Simulation summary

| Compound | Symmetry | System | Theory | Result | expt. |
|---|---|---|---|---|---|
| orthorhombic BaSrDy₄O₈ | Pmc2₁, no. 26 | - | DFT (r2SCAN) | formation energy -3.63 eV atom⁻¹ | - |
| spinel MgSc₂Se₄ | - | - | r²SCAN+rVV10 | formation energy -1.83 eV atom⁻¹ | - |
| rhombohedral VSb₆O₁₂ | R3̄, no. 148 | - | DFT (r2SCAN) | bulk modulus K 33 GPa | - |
| Te2O5 | P21 | - | hybrid DFT (HSE06) | κph(300 K) along a from HSE06 Boltzmann transport calculations 6.91 W/mK; κL along b at 300 K (BTE, HSE06) 8.57 W/mK; lattice thermal conductivity along the c axis at 300 K (BTE, HSE06) 3.30 W/mK; phonon mean free path at 50% cumulative lattice thermal conductivity at 300 K (BTE, HSE06) 41.2 nm; direction-averaged LTC in the isotopically pure limit at 300 K (phonon BTE at the HSE06 level) 6.20 W/mK; four-phonon scattering rate normalized to the total rate for heat-carrying phonons at 300 K (BTE at the HSE06 level) 10.4 % | - |
| Ca2Si3 | Cmcm | (131) surface | DFT (r2SCAN) | electron work function 3.61 eV | - |
| HfZrRu2 | Fm-3m | - | anisotropic Eliashberg theory in r²SCAN | r2SCAN superconducting critical temperature from the anisotropic Eliashberg equations 0.0 K | - |
| hexagonal PbSe₂ | P6₃mc, no. 186 | - | HSE06+D3 | mass density 8.13 g/cm³; decomposition energy (negative if stable) 340 meV per atom | - |
| tetragonal Sn₅SbTe₄ | I4/m, no. 87 | - | r²SCAN+rVV10 | V/N 30.8 Å3/atom | - |
| trigonal HfTaFe₄ | P3̄m1, no. 164 | (112̄1) surface plane | r²SCAN+rVV10 | surface energy σ 3.16 J/m2 | - |
| tetragonal Cd₂SiS₄ | I4̄, no. 82 | carriers: both | PBEsol, with HSE06's band energies | acoustic-phonon resistivity share ρac/ρ for electrons (nearest 5%) 5 %; HSE06 electron DOS effective mass 0.26 m0; full-matrix-element hole mobility along the axis where it is largest 19 cm2/V·s; hole mobility perpendicular to the c axis in a tetragonal, trigonal or hexagonal crystal 19 cm2/V·s; μ(m*_DOS/m0)^(3/2) for holes 44 cm2/V·s; hole momentum relaxation time 8 fs | - |
| orthorhombic HoWC₂ | Pnma, no. 62 | - | DFT (r2SCAN) | resistivity–MFP product 21.6 10⁻¹⁶ Ω m²; resistivity–mean free path product along the most favorable axis 16.9 10⁻¹⁶ Ω m²; resistivity–mean free path product along the least favorable axis 32.0 10⁻¹⁶ Ω m²; current spin polarisation (positive for majority spin) 0.00 % | - |
| pyroxene-type BiGaO₃ | - | - | an optimally tuned hybrid with spin-orbit coupling | calculated VBM–CBM gap 3.36 eV | - |
| orthorhombic WMoB | Fmmm, no. 69 | - | DFT (PBEsol) | mass density 13.35 g/cm³; decomposition energy (negative if stable) 43 meV per atom; D(EF) 0.66 per eV per atom | - |
| hexagonal CaMgTl | P6̄2m, no. 189 | (303̄2) surface plane | DFT (r2SCAN) | electron work function 3.28 eV | - |
| tetragonal KGe | I4₁/acd, no. 142 | - | AMSET without the carriers' screening of phonons (r²SCAN's bands fitted to HSE06's, with spin-orbit coupling) | AMSET hole drift mobility at T = 600 K 4 cm2/V·s; peak thermoelectric power factor (PF) for holes calculated with AMSET at 600 K 1.4 μW/(cm K²); Seebeck coefficient calculated with AMSET at 600 K and a hole concentration of 10¹⁹ cm⁻³ 367 uV/K; ZT_max (p-type, T = 600 K, κph assumed) 0.08; hole drift mobility along the second-best axis at T = 600 K from AMSET 4 cm2/V·s; polar optical phonon scattering rate of holes in the pure crystal at 600 K 343.8 per ps | - |
| orthorhombic TmBO₃ | Ama2, no. 40 | - | DFT (r2SCAN) | formation energy -3.34 eV atom⁻¹ | - |
| rhombohedral Zr₂Mo₂C₃ | R3̄m, no. 166 | - | DFT (r2SCAN) | energy width of the hyperbolic regime 0.00 eV; chroma 3; perceptual lightness L* 73; CIELAB red–green component 1; CIELAB b* -3; lowest of the three principal plasma energies 4.69 eV | - |
| tetragonal Ca₃Al₂O₆ | I4/mmm, no. 139 | - | DFT (r2SCAN) | lattice thermal conductivity along the most conductive direction at 300 K (BTE, r2SCAN) 8.49 W/mK | - |
| tetragonal CuGaSnSe₄ | I4̄, no. 82 | - | hybrid DFT (HSE06) | calculated min. direct gap 1.42 eV; bandgap calculated with spin–orbit coupling (SOC) 1.33 eV | CuGaSnSe4 (tetragonal): band gap = 1.42 eV |
| tetragonal CuGa₅S₈ | P4̄2m, no. 111 | - | hybrid DFT (HSE06) | calculated min. direct gap 2.37 eV | - |
| tetragonal AgIn₃As₂S₂ | P4̄m2, no. 115 | - | r²SCAN+rVV10 | V/N 26.1 Å3/atom | - |
| monoclinic ScTa₃O₉ | P2₁/m, no. 11 | - | DFT (r2SCAN) | net magnetic moment μ 0.00 μ_B/atom | - |
| half-Heusler ThNiSn | - | (100) surface plane, non-spin-polarized | DFT (r2SCAN) | electron work function 3.61 eV | - |
| cubic Mg₃ZnO₄ | Pm3̄m, no. 221 | - | r²SCAN's bands fitted to HSE06's (with spin-orbit coupling) | HSE06 band gap of the underlying bands, including spin–orbit coupling 4.20 eV | - |